Crystal; Symmetry; System; Method; Remark; Specific surface energy [J m⁻²]
BaGeF6; R-3m; (10-10) surface; r2SCAN+rVV10; -; 0.50
Zr2RhIrGeTe(100) surface; Pmm2; -; DFT-r2SCAN; -; 1.72
Sr2Ag4Nb3O10(021) surface; Cmmm; -; r2SCAN+rVV10; -; 1.20
MgWMoN4; R3m; (0001) surface; DFT-r2SCAN; may be polar; 2.25